DFT results

crystal, symmetry, case, method, specific surface energy [J m-2]
ZrMn2, P63/mmc, (10-10) surface, r2SCAN, 1.8
YNiAg, "Cmcm, #63", "(130) surface, spin-restricted", r2SCAN, 1.1
AgZn2BO4, "I-42m, #121", (102) surface, r2SCAN, 0.9
Ba3RuO6, "P21/c, #14", (11-3) surface, r2SCAN+rVV10, 0.8